triclinic W<sub>3</sub>Se<sub>4</sub>STe (P1, triclinic) / LC-ωPBE (remark: doubtful: it includes the strain energy of another functional's geometry) / energy of mixing from W3S5Te and W3Se5Te in the Cm structure 2.868 meV/atom